DFT results

* Sc3GaN4 (Cmmm): r²SCAN (remark: without LO-TO splitting) top optical phonon 680 cm-1
* Ca3AlO (Pm-3m), +1% uniaxial strain along [110], other dimensions held: SOGGA (remark: without LO-TO splitting) top optical phonon 283 cm-1
* Ag2SrSe2 (P-3m1): r²SCAN (remark: without LO-TO splitting) top optical phonon 165 cm-1
* CdHf5 (P4/mmm), +2% uniaxial strain along [100]: r²SCAN (remark: without LO-TO splitting) top optical phonon 144 cm-1
* L10 RhMn (P4/mmm): MACE-MPA-0 (machine-learned potential) (remark: without LO-TO splitting) top optical phonon 197 cm-1
* PtCaN (P4_2/mmc), +4.5% biaxial strain in the (110) plane: GGA-PBEsol (remark: without LO-TO splitting) top optical phonon 883 cm-1
* ordered Mg0.25Hg0.75S0.5Te0.5 (R3m): r²SCAN (remark: without LO-TO splitting) top optical phonon 276 cm-1
* Bi4MgO8 (P-1), -1% biaxial strain in the (001) plane: GGA-PBEsol (remark: without LO-TO splitting) top optical phonon 532 cm-1
* In2Cs (Imma): LDA (remark: without LO-TO splitting) top optical phonon 122 cm-1
* LaYC4 (Cmmm): PET-OMat-S (machine-learned potential) (remark: without LO-TO splitting) top optical phonon 1661 cm-1
* Zr5VC6 (P-3m1): GGA-PBEsol (remark: without LO-TO splitting) top optical phonon 678 cm-1
* NbNi (P4/mmm): PET-OMat-S (machine-learned potential) (remark: without LO-TO splitting) top optical phonon 233 cm-1